Simulation summary

1T-rhodium ditelluride (P-3m1), orbitals: Rh Te by r2SCAN+rVV10 => depth of the highest occupied state below the vacuum level in an isolated layer 5.20 eV, vacuum level offset ΔE_vac between the two sides of an isolated layer 0.00 eV, calculated bulk-to-monolayer band-gap widening 0.00 eV, total magnetic moment per area of an isolated single layer 0 μB per nm², exfoliation energy 44.7 meV/Å^2
ScSe3 (P21/m) by vdW-DF-cx => depth of the highest occupied state below the vacuum level in an isolated layer 5.698 eV, vacuum level offset ΔE_vac between the two sides of an isolated layer 0.00 eV, calculated bulk-to-monolayer band-gap widening 0.00 eV, total magnetic moment per area of an isolated single layer 0 μB per nm², exfoliation energy 22.4 meV/Å^2
Ni2Te4Br (R-3m), orbitals: Br Ni Te by r2SCAN+rVV10 => depth of the highest occupied state below the vacuum level in an isolated layer 4.60 eV, vacuum level offset ΔE_vac between the two sides of an isolated layer 0.00 eV, calculated bulk-to-monolayer band-gap widening 0.00 eV, total magnetic moment per area of an isolated single layer 0 μB per nm², exfoliation energy 33.6 meV/Å^2
La2SbI2 (R-3m), orbitals: I La Sb by r2SCAN+rVV10 => depth of the highest occupied state below the vacuum level in an isolated layer 3.92 eV, vacuum level offset ΔE_vac between the two sides of an isolated layer 0.00 eV, calculated bulk-to-monolayer band-gap widening 0.00 eV, total magnetic moment per area of an isolated single layer 0 μB per nm², exfoliation energy 12.8 meV/Å^2